InGe₃C₃N [Pm] was studied in DFT-r2SCAN, where its formation energy equals 0.3 eV/atom.
Within DFT-r2SCAN, Sr4GaON3 [Pbca] (remark: without LO-TO splitting) is found to have a highest zone-center phonon frequency of 707 cm-1.
Within DFT-r2SCAN, V(PO4)F [C2/c] (remark: the magnetic order is undecided) is found to have a largest atomic moment of 0.81 μB, a magnetisation of 0.14 T and a lead of parallel spins over the best other order of 1 meV per magnetic atom.
Within r2SCAN+rVV10, the (210) surface of Li2MgF4 [P4122] is found to have a surface energy of 0.8 J/m2.
La5GaTe4 [I4/m] was studied in DFT-PBEsol, where its net magnetic moment equals 0.0 μB/atom.
Within r2SCAN, for the best-conducting or the mean polarisation, Ru2CrSn [Fm-3m] is found to have a photon energy at which transitions between bands give an ε2 of 1 for the best-conducting or the mean polarisation of 0.52 eV.
Within perturbation theory (r2SCAN), Cu2HgSiS4 [I-42m] (temperature: 600, bands: hse06, carriers: holes, doping: 19) is found to have an electronic permittivity, as AMSET was given it of 8.3.
Sr₂Mn₂Sb₂O [P6₃/mmc] was studied in r2SCAN+rVV10, where its formation energy equals -1.4 eV/atom.
Within DD-r2SCANH with spin-orbit coupling, TlZnAsO₄ [P2₁] is found to have a calculated band gap of 5.7 eV.
Within DD-RSH-CAM with spin-orbit coupling, PZT 20/80 [Cmm2] is found to have a calculated band gap of 3.7 eV.
Within r2SCAN+rVV10, Ce₃BiTe₂ [P3̄m1] is found to have a volume of 34 Å³/atom.
Ti₃Mo₁₃ [Amm2] was studied in r2SCAN+rVV10, for the best-conducting or the mean polarisation (remark: above a zero of ε1 at 2.96 eV that is too damped to count), where its energy of the lowest plasmon for the best-conducting or the mean polarisation equals 11.16 eV.
Within r2SCAN+rVV10, the (130) surface of Mn2Pd5Sn [Pbam] is found to have a surface energy of 1.9 J/m2.
Ga₄SnSb₂Te [I4̄2m] was studied in DFT-HSE06, where its volume equals 29 Å³/atom.
Within B3LYP, Y₂ScN₃ [P3̄m1] is found to have a calculated least direct gap of 2.11 eV, a calculated band gap with spin-orbit coupling of 1.48 eV, a density of 5.32 g/cm³ and an energy above competing phases of 53 meV/atom.
Cd₂TeSe [P4̄m2] was studied in r2SCAN+rVV10, where its bulk modulus equals 48 GPa.
Within DFT-r2SCAN, ZrV₂Al₄ [I4/mmm] is found to have a largest atomic moment of 1.51 μB, a magnetisation of 0.00 T, a size of the spin polarisation at Fermi level of 0.00 % and a lead of parallel spins over the best other order of -137 meV per magnetic atom.
Within DFT-r2SCAN, MnFeAl [P6₃/mmc] is found to have a net magnetic moment of 2.0 μB/atom.
Ba₂NiTeO₆ [Fm3̄m] was studied in r2SCAN+U, where its formation energy equals -2.2 eV/atom.
Cu2Ge3O8 [C2/m] was studied in r2SCAN+U, where its highest vibration at Γ, without the longitudinal shift equals 743 cm⁻¹, its share of the strongest infrared line in the strength of all equals 32 %, its strength of the strongest infrared line equals 2721 km/mol per formula unit, its strength per volume of all the infrared lines equals 63.30 km/mol per Å³ and its frequency of the strongest infrared line equals 445 cm⁻¹.
Within DFT-HSE06, Sr₃TaSb₃O [Pnma] is found to have a calculated least direct gap of 1.44 eV.
Within DFT-r2SCAN, potassium lutetium double phosphate [P3̄] (gap: HSE06, wavelength: 589, thickness: 500) is found to have a calculated Kane energy of the transition across the least direct gap of 0.00 eV.
TiCo₅ [Cmmm] was studied in DFT-r2SCAN, where its formation energy equals -0.1 eV/atom.
Within DFT-r2SCAN, TcNi₂ [Immm] is found to have a bulk modulus of 272 GPa.
A (102) slab of Sr₂Au₃Bi [Fmmm] was studied in DFT-r2SCAN, where its surface energy equals 0.5 J/m2.
Ti₅Nb₃ [P4/mmm] was studied in DFT-r2SCAN, where its largest atomic moment equals 0.97 μB, its magnetisation equals 0.00 T, its size of the spin polarisation at Fermi level equals 0.00 % and its lead of parallel spins over the best other order equals -36 meV per magnetic atom.
Within DFT-r2SCAN, LiTi₃O₆ [C2/c] is found to have a volume of 11 Å³/atom.
Al5As3S3 [Pmm2] was studied in DFT-HSE06, where its calculated least direct gap equals 2.25 eV.
K₂TiSi₃O₉ [R3] was studied in DFT-r2SCAN, where its density equals 2.73 g/cm³, its energy above competing phases equals 5 meV/atom and its cohesive energy equals 6.03 eV/atom.
Sc₁₁Ge₁₀ [I4/mmm] was studied in r2SCAN, for the best-conducting or the mean polarisation (remark: above a zero of ε1 at 0.25 eV that is too damped to count), where its energy of the lowest plasmon for the best-conducting or the mean polarisation equals 16.23 eV.
Sr₂FeO₄ [I4/mmm] was studied in Meep, on r2SCAN, where its wire-grid extinction ratio at 365 nm equals 9.4 dB and its wire-grid transmittance at 365 nm equals 58 %.
The (310) surface of Pr2Ir3Al9 [Cmcm] was studied in DFT-r2SCAN, where its work function equals 3.4 eV.